Calculated properties

Compound & Space group & Theory & Result \\
\hline
MgAl2GeO6 & #148 & r²SCAN & formation energy per atom -2.82 eV atom⁻¹ \\
La2PdAgO6 & R-3 & GGA-PBEsol & N(E) within ~0.2 eV of E_F 0.728 states/eV per atom \\